DFT results

Compound; Space group; Case; Method; Remark; Result
Cr₃Mo₄TiN₈; #156; -4.5% biaxial strain in the (0001) plane, other dimensions held; MACE-MPA-0 (machine-learned potential); -; "energy relative to the unstrained cell 111.8 meV/atom; mean in-plane stress, positive in tension -47.07 GPa"
Fe₄NiCo₃; #229; -4.5% uniaxial strain along [001], other dimensions held; EAM (force field); -; "energy relative to the unstrained cell 14.91 meV/atom; uniaxial stress, positive in tension -9.552 GPa"
SnGe; #69; +4.5% biaxial strain in the (001) plane, other dimensions held; MACE-MPA-0 (machine-learned potential); -; "energy relative to the unstrained cell 33.56 meV/atom; mean in-plane stress, positive in tension 4.452 GPa"
CdHgS2; P3m1; -2% uniaxial strain along [0001]; PET-MAD-S 1.6 (machine-learned potential); -; "energy relative to the unstrained cell 1.886 meV/atom; uniaxial stress, positive in tension -1.131 GPa"
MoS2; -; sheet, -2.4% biaxial strain in its plane; PET-MAD-S 1.6 (machine-learned potential); -; "energy relative to the unstrained cell 20.17 meV/atom; mean in-plane stress, positive in tension -4.593 N/m"
Al₂CuPt; #10; +3% biaxial strain in the (001) plane; EAM (force field); doubtful: it relaxed to a cell whose proportions differ from the given one's by over 8%; "energy relative to the unstrained cell 18.46 meV/atom; mean in-plane stress, positive in tension 6.437 GPa"
SiGe; P-6m2; -1% biaxial strain in the (10-10) plane; PET-OMat-S (machine-learned potential); -; "energy relative to the unstrained cell 2.351 meV/atom; mean in-plane stress, positive in tension -1.719 GPa"
HfK₂F₆; #15; +1% biaxial strain in the (001) plane; PET-OMAD-S (machine-learned potential); -; "energy relative to the unstrained cell 0.682 meV/atom; mean in-plane stress, positive in tension 0.747 GPa"